Simulation summary

According to DD-PBE0, interstitial hydrogen in amorphous InGaZnO4 quenched at 270 K/ps (realization no. 2 of the 168-atom cell, electron chemical potential at the CBM, atomic reference ½H2) (remark: a learned potential made the glass; not checked against measurements; includes a lasting rearrangement of the glass) has an energy of formation at the most favourable site as a hydroxyl group with two neighbouring trapped electrons (charge -1) of -0.60 eV.